DFT results

Ag₈Zn₂Ga (C2/m, monoclinic) | r2SCAN | density 9.68 g/cm³ | energy above competing phases 23 meV/atom | cohesive energy 2.61 eV/atom | states at Fermi level 0.26 per eV per atom
CsMgF3 (Pm-3m) | r2SCAN | density 4.82 g/cm³ | energy above competing phases 48 meV/atom | cohesive energy 4.46 eV/atom
Co₁₅GaB₁₆ (Cm, monoclinic) | r2SCAN | density 7.57 g/cm³ | energy above competing phases 66 meV/atom | cohesive energy 5.60 eV/atom | states at Fermi level 0.33 per eV per atom
Hf₂Co₂Ga (Immm, orthorhombic) | r2SCAN | density 11.63 g/cm³ | energy above competing phases 78 meV/atom | cohesive energy 5.40 eV/atom | states at Fermi level 0.57 per eV per atom
lithium cadmium borate (P1̄, triclinic) | r²SCAN+rVV10 | density 4.57 g/cm³ | energy above competing phases 2 meV/atom | cohesive energy 5.14 eV/atom; vs measured: density = 4.5 g/cm³ (α, triclinic)
MgNi₂Sn₂ (Cmcm, orthorhombic) | r2SCAN | density 6.53 g/cm³ | energy above competing phases 226 meV/atom | cohesive energy 3.53 eV/atom | states at Fermi level 0.44 per eV per atom
Cu2ZnSnTe3Se (Cm) | r²SCAN+rVV10 | density 5.99 g/cm³ | energy above competing phases 42 meV/atom | cohesive energy 3.24 eV/atom
Sr₃NiZn₂ (Pnma, orthorhombic) | r²SCAN+rVV10 | density 4.33 g/cm³ | energy above competing phases 40 meV/atom | cohesive energy 2.47 eV/atom | states at Fermi level 0.57 per eV per atom
Na₂ZnSnO₄ (P2/m, monoclinic) | r²SCAN+rVV10 | density 5.41 g/cm³ | energy above competing phases 27 meV/atom | cohesive energy 4.23 eV/atom
niobium gallium carbide MAX phase (P6₃/mmc, hexagonal) | r²SCAN+rVV10 | density 7.74 g/cm³ | energy above competing phases -12 meV/atom | cohesive energy 6.69 eV/atom | states at Fermi level 0.43 per eV per atom; vs measured: density = 7.73 g/cm³
Li₄WO₅ (I4, tetragonal) | r2SCAN | density 5.48 g/cm³ | energy above competing phases 30 meV/atom | cohesive energy 5.21 eV/atom
Ba16Hf7RuO32 (P4/mmm) | PBE0 | density 7.29 g/cm³ | energy above competing phases -4 meV/atom
Cd₃Ga₂Te₆ (C2, monoclinic) | r²SCAN+rVV10 | density 5.70 g/cm³ | energy above competing phases 17 meV/atom | cohesive energy 2.71 eV/atom
La₈Cu₇AsO₂₄ (Pm3̄m, cubic) | r²SCAN+U | density 7.28 g/cm³ | states at Fermi level 0.102 per eV per atom
Y₄N₂Se₂S (C2/m, monoclinic) | r2SCAN | density 4.75 g/cm³ | energy above competing phases -13 meV/atom | cohesive energy 5.95 eV/atom
Co₂Si₃ (P6₃cm, hexagonal), non-spin-polarized | r2SCAN | density 5.44 g/cm³ | cohesive energy 4.99 eV/atom | states at Fermi level 0.315 per eV per atom